First-principles data

- SrAl2P2 [R-3m]: DFT (r2SCAN) formation energy from the elements -0.86 eV per atom
- NbNiSi2 [P4/nmm]: PBEsol+DMFT maximum dynamically screened moment of a d shell in the paramagnetic state 0.148 μB, largest instantaneous d-electron local moment 1.718 μB, mass enhancement m*/m 1.299
- Ca2Pd2Ru2SiGe3 [C2]: AM05 mean density of states in a window of roughly ±0.4 eV centred on E_F 0.422 states/eV per atom
- TlCu2InCl6 [R-3], at 4 GPa: DFT (r2SCAN) (remark: without LO-TO splitting) highest-frequency Γ mode without LO–TO splitting 313 cm⁻¹